First-principles data

We ran r2SCAN+rVV10 on CaY5Te6 (C2/m) and found that its computed E_g is 0.00 eV. When Rh6AuIn5 (Cmmm) is calculated with r2SCAN, the DOS at E_F with SOC is 0.20 per eV per atom. We ran r2SCAN on Ti5MnRu6 (Immm) and found that its volume is 14.3 A^3/atom. When TiGeO4 (I-4m2) is calculated with HSE06, the computed E_g is 4.03 eV. We ran r2SCAN+U on Cd2NiTeO6 (P2_1/c) and found that its energy above the convex hull is 9 meV atom⁻¹, its theoretical density is 7.37 g/cm^3 and its ΔE_f with SOC is -1.339 eV per atom. When AgOF2 (C2) is calculated with r2SCAN+rVV10, the mean Bader basin volume V_Bader of Ag is 16.5 Å3, the mean Bader basin volume V_Bader of O is 15.0 Å3 and the mean Bader basin volume V_Bader of F is 14.2 Å3. When Cs2Pd(NO2)2Cl2 (P-1) is calculated with r2SCAN, the energy offset between the first and second valence bands is 0.00 eV. When Gd4Po3S4 (C2/m) is calculated with r2SCAN+rVV10, the splitting between the top valence band and the next same-spin band is 0.32 eV. When Sc8Ag2Sn (C2/m) is calculated with r2SCAN, the Sc–Ag nearest-neighbor distance is 2.77 Å and the Sc–Sn nearest-neighbor distance is 3.03 Å. When BaSr2(PO4)2 (R-3m) is calculated with r2SCAN, the energy above the convex hull is 13 meV atom⁻¹, the cohesion energy is 5.85 eV per atom and the theoretical density is 4.81 g/cm^3. We ran r2SCAN on SrMg2AuGa (I4mm) and found that its Au 5d electron count per atom (filled states) is 9.8, its occupied Au 5d band centre relative to E_F is -4.90 eV, its Ga 4s electron count per atom (filled states) is 1.7, its occupied Ga 4s band centre relative to E_F is -6.08 eV, its Ga 4p electron count per atom (filled states) is 3.3 and its occupied Ga 4p band centre relative to E_F is -1.72 eV. We ran r2SCAN+rVV10 on C3H3N3O2 (P2_1/c) and found that its energy above the convex hull is 448 meV atom⁻¹, its cohesion energy is 4.69 eV per atom and its theoretical density is 1.81 g/cm^3. When VMn2Al3 (P4mm) is calculated with r2SCAN, the L* is 76, the CIELAB a* is 0.00, the CIELAB yellow-blue coordinate b* is -2 and the chroma C* is 2. We ran r2SCAN on NiCuZn6 (I4/mmm) and found that its Bader partial charge averaged over Ni sites is -0.31 e, its Bader partial charge averaged over Cu sites is -0.14 e and its Bader partial charge averaged over Zn sites is 0.08 e. We ran r2SCAN on orthorhombic Bi4Ti3O12 (Aea2) and found that its Ti–O nearest-neighbor distance is 1.77 Å and its Bi–O nearest-neighbor distance is 2.17 Å. We ran r2SCAN+rVV10 on C10H16MoN6 (P-1) and found that its electron effective mass is 1.90 m_0.